Computed values

Q: What does DFT-HSE06 give for S 2p3/2 in MgCd2Se2S [No. 36]?
A: The BE relative to the VBM is 160.02 eV.

Q: What does DFT-r2SCAN give for O 1s in zirconium vanadate (ZrV2O7) [No. 205] (reference: IrO2, in space group 136)?
A: The BE relative to the VBM is 527.81 eV, the chemical shift of the core level is -2.19 eV, the initial-state component of the XPS chemical shift is -3.50 eV and the final-state contribution to the core-level shift is 1.31 eV.